DFT results

compound & symmetry & system & theory & remark & result \\
\hline
Ge2Si & P-3m1, #164 & +0.75% biaxial strain in the (0001) plane & GFN1-xTB (tight binding) & - & computed energy gap 0.00 eV \\
PdAg5 & Cmmm & +0.8% biaxial strain in the (100) plane & HSE06 & without LO-TO splitting & maximum zone-center phonon frequency (no LO-TO splitting) 161 cm^-1 \\